Compound; Space group; Method; Remark; Energy of mixing from TaNbP2 and TaNbN2 in the C2 structure [meV/atom]
Ta3Nb3PN5; C2, #5; revTPSS; doubtful: it includes the strain energy of another functional's geometry; 163.9